DFT results

HSE06 on r²SCAN geometries run on amorphous InGaZnO4 of low density (5.24 g/cm³), Ga atom (bonded to 4 O; 3.94 Å from the defect) at interstitial H (charge -1; as a hydroxyl; nearest metals Zn at 2.4 Å, Zn at 2.4 Å, Ga at 2.7 Å, In at 3.0 Å and Zn at 3.4 Å) (remark: such values missed their lab check; a learned potential made the glass; metals trap two of the electrons, and in HSE06 such forms are almost never as stable as charge +1; includes a lasting rearrangement of the glass; the sign means little, as η is near 1) finished: ⁷¹Ga quadrupole coupling constant (C_Q) = -20.4 MHz